Computed values

crystal & space group & case & theory & remark & result \\
\hline
interstitial O in the near-interface region of the Al$_2$O$_3$/GaN(0001) system & - & 0.0 Å into the GaN from interface 2, the N face, (000-1), of GaN against Al2O3, bonded to 3 Ga at charge +2, bonded to 3 Al at charge -2, Fermi level at the VBM of GaN, against O2 molecules & r²SCAN & one site in one model; its depth differs with its charge; not checked against measurements & ΔE$_f$, charge state -2 2.66 eV \\
zinc blende AlN with Ca on 25% of the cation sites and Sn on 25% of the cation sites & - & stress-free, one quasi-random Al24Ca12Sn12N48 cell & LDA & not checked against measurements & relative energy with respect to the wurtzite phase 69.1 meV per formula unit \\
Ni3Al & Pm-3m & interstitial N, under 1 bar of N2, if no compound forms & RPBE on rescaled r2SCAN geometries & not checked against measurements; run without spin, though r2SCAN would give the crystal moments & log10 of the nitrogen solubility (atoms per host atom) at 100 °C -7.8; log10 of the nitrogen solubility (atoms per host atom) at 400 °C -6.7; log10 of the nitrogen solubility (atoms per host atom) at 800 °C -6.1 \\
gas-phase ligand exchange Ru(CH2CHCH2)2(cod) + SiH3N(CH3)2 → Ru(CH2CHCH2)(N(CH3)2)(cod) + SiH3CH2CHCH2 & - & cod: 1,5-cyclooctadiene & transition-state theory with Eckart tunneling on PW6B95-D3(BJ)//ωB97X-D3(BJ) & not checked against measurements; part of the path wasn't followed, so the barrier may be higher & log10 k$_{HPL}$ at 100 °C (k in cm³/molecule/s) -41.8; log10 k$_{HPL}$ at 200 °C (k in cm³/molecule/s) -36.5; log10 k$_{HPL}$ at 300 °C (k in cm³/molecule/s) -33.1; log10 k$_{HPL}$ at 400 °C (k in cm³/molecule/s) -30.6 \\
amorphous In-Ga-Zn-O (In:Ga:Zn = 1:2:1) & - & Ga atom (bonded to 4 O; 2.38 Å from the defect) at interstitial H (charge +1; as a hydroxyl; nearest metals Ga at 2.4 Å, Ga at 2.8 Å, Ga at 2.8 Å, Zn at 2.8 Å and Ga at 2.9 Å) & LAK on r2SCAN geometries & such values missed their lab check; a learned potential made the glass; includes a lasting rearrangement of the glass & ⁷¹Ga quadrupolar coupling constant C_Q -18.7 MHz \\
nitrided SiO$_2$ on (001) silicon & - & Si atom (bonded to 1 O at 1.66 Å, 1 N at 1.70 Å and 2 Si at 2.33 to 2.42 Å; bonded to the added N; 1.1 Å into the Si from the interface) at a regular Si-Si bond with added N (charge -1; 1.0 Å into the Si from the interface) in a stack & r2SCAN ΔSCF on HSE06 geometries & atoms' shifts narrowly missed their lab check; one small model of the interface; the frozen core made Si's shifts 12% too large in test molecules & Si 2p binding energy minus its mean over interior atoms of the silicon without the defect 0.96 eV \\
scandium trialuminide & #221 & L12, pulled along [211], free to relax laterally and in shear & RPBE & not checked against measurements; in r2SCAN an instability sets in before the peak & ε$_{eng}$ at peak tensile stress 22.5 % \\
uncovered W(110) surface & - & reaction O2 → O* + O* (dissociative adsorption), slab model with a 1.13 nm² lateral cell & r2SCAN+rVV10 & - & ZPE(product) − ZPE(separated reactants) 0.04 eV \\
antipolar orthorhombic (Pbca) ZrO2 with Al on 12.5% of the cation sites and compensating vacancies on 3.12% of the O sites, with the dopants filling adjacent cation planes in turn, normal to the polar phase's a axis & - & no applied stress or strain, modeled with a Zr$_{28}$Al$_4$O$_{62}$ cell & LDA & not checked against measurements & smallest pseudocubic lattice constant 4.973 angstrom; intermediate-length cell edge in the pseudocubic setting 5.012 angstrom; longest cell edge in the pseudocubic setting 5.135 angstrom \\
the gas-phase protolysis PtF6 + HCl → PtClF5 + HF & - & - & ωB97M-V//ωB97X-D3(BJ) & this method missed its lab check on activation energies; strong spin-orbit coupling is left out & enthalpy of the transition state at 298 K relative to the separated reactants for step 2 of 2 on the triplet pathway -30.3 kJ mol⁻¹ \\
2H-MoS2 & P63/mmc & C on S's site next to Re on Mo's site, 2H polytype, at the measured lattice, charge 0, Cs symmetry, atom: the defect's C, with 1 Re and 2 Mo as neighbours & r²SCAN & - & largest principal self-force constant with all other atoms frozen 15.2 eV/Å²; intermediate principal value of the onsite force-constant tensor Φ$_{ii}$ (all other atoms clamped) 15.0 eV/Å²; on-site force constant along the softest direction (all other atoms fixed) 14.0 eV/Å² \\
wurtzite gallium nitride & #186 & vacancy-S pair (V$_{\mathrm{Ga}}$–S$_{\mathrm{N}}$), charge +1, spin 3/2, about C3v symmetry, nucleus: N with 4 Ga at 1.94 to 1.96 Å, 2.98 Å from the atom with the most spin, mean of 6 alike & HSE06 & the ground state is unsure & smallest-magnitude principal value of the ¹⁴N hyperfine tensor 0.66 MHz; ¹⁴N A-tensor eigenvalue of intermediate magnitude 0.66 MHz; largest-magnitude principal component of the nitrogen-14 hyperfine interaction 2.75 MHz; part of the ¹⁴N hyperfine constant a$_{iso}$ due to core-electron spin polarization -0.65 MHz \\